First-principles data

## monoclinic ITeTl3 (space group C2/m)
r2SCAN+SOC results
conduction-band effective mass: 0.33 m_e

## NbRhGe (space group F-43m), +1% uniaxial strain along [110]
HSE06 results
computed bandgap energy: 1.32 eV

## orthorhombic Mn2OsSi (space group Pmmm)
PET-OMat-S (machine-learned potential) results
remark: without LO-TO splitting
highest optical phonon frequency at Γ: 355 cm-1

## trigonal AlAs2Ga2P (space group P3m1)
PET-OMat-S (machine-learned potential) results
c44: 36.13 GPa
isotropic Poisson ratio (VRH): 0.242
estimated Vickers hardness (empirical correlation): 6.254 GPa
longitudinal wave velocity of the polycrystalline aggregate: 5.364 km s⁻¹
transverse sound velocity vt of the polycrystalline aggregate: 3.129 km s⁻¹
Debye temperature (elastic): 364.8 K